Task: estimate the r2SCAN+rVV10 result for CoGaSb2 in P-1.
Answer: magnetic moment 0.07 μB per atom

Task: estimate the DFT (r2SCAN) result for Pd4Te3 in I-43d.
Answer: magnetic moment 0.00 μB per atom

Q: What does r2SCAN+rVV10 give for intermetallic Pd<sub>2</sub>SnBi<sub>2</sub> in P2<sub>1</sub>/m?
A: The magnetic moment is 0.00 μB per atom.

Task: estimate the DFT (PBEsol) result for Cu<sub>6</sub>Co<sub>2</sub>Al<sub>5</sub>Se<sub>12</sub> (copper cobalt aluminum selenide) in P-4m2 (remark: the magnetic order is undecided).
Answer: magnetic moment 0.06 μB per atom

Task: estimate the r2SCAN+rVV10 result for Al in Im-3m.
Answer: magnetic moment 0.00 μB per atom

Task: estimate the r2SCAN+U+rVV10 result for AlTiS<sub>3</sub> (aluminum titanium sulfide) in C2/m.
Answer: magnetic moment 0.00 μB per atom

Q: What does DFT (r2SCAN) give for LiAg<sub>2</sub>VO<sub>4</sub> (lithium silver vanadium oxide) in I4/mmm?
A: The magnetic moment is 0.00 μB per atom.

Task: estimate the r2SCAN+rVV10 result for intermetallic KCaBi in P4/nmm.
Answer: magnetic moment 0.00 μB per atom

Q: What does r2SCAN+rVV10 give for intermetallic Y<sub>2</sub>Rh<sub>3</sub>AuHg<sub>2</sub> in Pmmm?
A: The magnetic moment is 0.00 μB per atom.

Task: estimate the hybrid DFT (HSE06) result for rock-salt MnO in Fm-3m.
Answer: magnetic moment 0.00 μB per atom

Task: estimate the r2SCAN+rVV10 result for ScWP<sub>2</sub> (scandium tungsten phosphide) in P2<sub>1</sub>/c.
Answer: magnetic moment 0.00 μB per atom

Q: What does DFT (r2SCAN) give for LaFe<sub>2</sub>Si<sub>2</sub> (lanthanum iron silicide) in I4/mmm?
A: The magnetic moment is 0.00 μB per atom.